DFT results

With HSE06-D3(BJ)//r²SCAN+rVV10 with a ωB97M-V cluster correction, we obtain for the reaction N-H* + P(NMe2)3 → N-P(NMe2)2* + HNMe2 (first ligand exchange) on (0001)-oriented beta-Si3N4 with surface concentrations of 6.0 NH2/nm2 and 6.0 NH/nm2 (lateral cell size 1.50 nm²) (remark: not checked against measurements) an energy change on reactant adsorption (adsorbed minus separated) of -0.67 eV, an E(separated products) − E(separated reactants) of -0.56 eV, a relative energy of the adsorbed product state before desorption (separated reactants = 0) of -0.98 eV and a desorption energy of the gaseous byproduct of 0.42 eV.
With HSE06-D3(BJ)//r²SCAN+rVV10 with a ωB97M-V cluster correction, we obtain for the reaction Si-H* + Si3H8 → Si-SiH2(SiH3)* + SiH4 (ligand exchange on a hydrogen-ended surface) on (2×1) dimer reconstruction of silicon (100) bearing one chemisorbed hydrogen atom on each dimer atom (lateral cell size 1.18 nm²) (remark: not checked against measurements) an energy change on reactant adsorption (adsorbed minus separated) of -0.63 eV, an E(separated products) − E(separated reactants) of -0.52 eV, a relative energy of the adsorbed product state before desorption (separated reactants = 0) of -0.75 eV and a desorption energy of the gaseous byproduct of 0.23 eV.
With rev-vdW-DF2//r²SCAN+rVV10, we obtain for the ligand transfer F* + GeCl4 → Cl* + GeFCl3, which hands Cl to a top Al atom (originally bonded to 4 F and 2 O) on amorphous AlOF (1.39 nm² cell) (remark: not checked against measurements; one site of one small amorphous model; the starting site has a lower form) an energy of adsorption before the reaction step (negative if bound) of -0.41 eV, an E_rxn, isolated reactants to isolated products of 0.44 eV, a reaction energy with products still adsorbed, relative to the separated reactants of -0.37 eV and a desorption energy of the product molecule of 0.81 eV.
With HSE06-D3(BJ)//r²SCAN+rVV10, we obtain for the etch step (*Ge)SiBr3 + HF(g) → *GeH + SiBr3F(g) (HF breaking the last Si-Ge back bond) on Ge(111) surface with each topmost Ge atom bonded to one H atom (1.25 nm² slab model) (remark: not checked against measurements) an energy change on adsorption of the intact reactant (negative if bound) of -0.20 eV, an E(separated products) − E(separated reactants) of -0.25 eV, a relative energy of the adsorbed product state (separated reactants = 0) of -0.67 eV and a desorption energy E_des of the volatile product of 0.42 eV.